[harmonic transition-state theory on rev-vdW-DF2] surface reaction CHNH_ads → CH_ads + NH_ads over Mo(111) (remark: this method missed its lab check on barriers): 200 °C forward rate constant, log10(k/s⁻¹) = 9.2, 300 °C forward rate constant, log10(k/s⁻¹) = 9.9, 400 °C forward rate constant, log10(k/s⁻¹) = 10.4, log10 of the reverse reaction rate per site in s⁻¹ at unit coverages and 300 °C = 1.7
[harmonic transition-state theory on r2SCAN+rVV10//rev-vdW-DF2] fragmentation of surface-bound SiH2N(C(CH3)(NCH(CH3)2))(CH(CH3)2) into the adsorbates N,N'-diisopropylacetamidinate and SiH2 on the nickel/silicon-terminated (111) face of NiSi, iPr-amd: N,N'-diisopropylacetamidinate (remark: the same calculation in rev-vdW-DF2 missed its lab check on barriers): 200 °C forward rate constant, log10(k/s⁻¹) = 5.1, 300 °C forward rate constant, log10(k/s⁻¹) = 6.3, 400 °C forward rate constant, log10(k/s⁻¹) = 7.2, log10 of the reverse reaction rate per site in s⁻¹ at unit coverages and 300 °C = 1.8
[harmonic transition-state theory on rev-vdW-DF2] the reaction CCC* → C2* + C* on Si-terminated Mo5Si3(110) (remark: this method missed its lab check on barriers; the saddle has no imaginary mode on a rigid slab): 200 °C forward rate constant, log10(k/s⁻¹) = -5.5, 300 °C forward rate constant, log10(k/s⁻¹) = -2.3, 400 °C forward rate constant, log10(k/s⁻¹) = 0.0, log10 of the reverse reaction rate per site in s⁻¹ at unit coverages and 300 °C = 8.5
[harmonic transition-state theory on RPBE//rev-vdW-DF2] fluorine transfer from adsorbed Ta(NH)F4 to the N-terminated ε-TaN(10-11) surface to form adsorbed Ta(NH)F3 (remark: the barrier may be too low, as DFT didn't follow the whole path): 200 °C forward rate constant, log10(k/s⁻¹) = 8.4, 300 °C forward rate constant, log10(k/s⁻¹) = 9.2, 400 °C forward rate constant, log10(k/s⁻¹) = 9.8, log10 of the reverse reaction rate per site in s⁻¹ at unit coverages and 300 °C = -3.9